| crystal | symmetry | method | remark | ΔE<sub>mix</sub> vs. P-6m2 TiS and P-6m2 HfS [meV atom⁻¹] |
|---|---|---|---|---|
| Hf<sub>5</sub>TiS<sub>6</sub> | P-62m | AM05 | doubtful: it includes the strain energy of another functional's geometry | 8.105 |